{"compound": "C10H26Cl2MgN6O8", "space_group": "P-1", "method": "r2SCAN+rVV10", "quadrupole coupling size (Cl) [MHz]": 4.09, "highest NQR line (Cl) [MHz]": 2.29}
{"compound": "NbO2Br", "space_group": "Pnma", "method": "r2SCAN+rVV10", "quadrupole coupling size (Br) [MHz]": 189, "highest NQR line (Br) [MHz]": 95.5}